DFT results

With r2SCAN+rVV10, we obtain for a CdO (100) [Fm-3m]/SnO$_2$ (110) [P4$_2$/mnm] junction a work of separation of 1.57 J m-2, a d$_{min}$ (film–substrate) of 2.08 angstrom and an interfacial dipole energy of -3.14 eV.
Calculations on Fm-3m LiI(100) on Fm-3m NaBr(100) with r2SCAN+rVV10 yield a work of separation of 0.414 J m-2, a d$_{min}$ (film–substrate) of 2.85 angstrom and an interfacial dipole energy of 0.540 eV.